Computed values

| formula | space group | system | theory | remark | ⁵¹V isotropic HFCC [MHz] | A_dip(⁵¹V) (A_∥ = A_iso + 2A_dip) [MHz] |
|---|---|---|---|---|---|---|
| 4H-SiC | P63mc | As on Si's site next to vanadium (V, which isn't a vacancy) on Si's site, 4H polytype, charge +1, spin 1/2, on the hexagonal site of Si and the quasi-cubic site of Si, about Cs symmetry, nucleus: V with 4 C at 1.94 to 2.02 Å, part of the defect and with the most spin | PBEsol on HSE06 geometries | transition-metal guests' couplings missed their lab check; the orbital term is left out, and may be large | -59.7 | 74.5 |